crystal  symmetry  system  method  remark  result  measured
tetragonal LiMnAs  P4/nmm, No. 129  -  r2SCAN+rVV10  -  density 4.23 g/cm³; cohesive energy 3.41 eV/atom  density 4.02 g/cm³ (LiMnP type, measured density)
tetragonal BaSn2BrF5  P4mm, No. 99  -  DFT (r2SCAN)  -  energy of formation -2.76 eV per atom  -
rhombohedral Ca4Ga2As2S3  R3m, No. 160  -  DFT (r2SCAN)  -  energy of formation -1.62 eV per atom  -
cubic MgRhH3  Pm-3m, No. 221  -  DFT (PBEsol)  -  net moment 0.00 μB per atom  -
monoclinic CrOBr2  C2/m, No. 12  -  r2SCAN+rVV10  the magnetic order is undecided  net moment 0.00 μB per atom  -
tetragonal TlCuSe  P4/nmm, No. 129  -  DFT (r2SCAN)  without LO-TO splitting  top optical phonon 165 cm⁻¹  -
Cd2AlCl5  P1  -  r2SCAN+rVV10  -  volume 26.4 Å³ per atom  -
monoclinic Ba2LaBiO6  C2/m, No. 12  -  hybrid DFT (HSE06)  -  volume 16.9 Å³ per atom  -
trigonal K3Sc(BO3)2  P-3m1, No. 164  -  DFT (r2SCAN)  without LO-TO splitting  top optical phonon 1194 cm⁻¹  -
tetragonal Th2Tl  I4/mcm, No. 140  -  DFT (r2SCAN)  -  net moment 0.00 μB per atom  -
SrZrV2O8  I-4  temperature: 300  Boltzmann equation in PBEsol  -  mean lattice thermal conductivity in PBEsol at 300 K 2.46 W/(m K)  -
monoclinic trisodium vanadate  C2, No. 5  -  DFT (r2SCAN)  -  net moment 0.00 μB per atom  -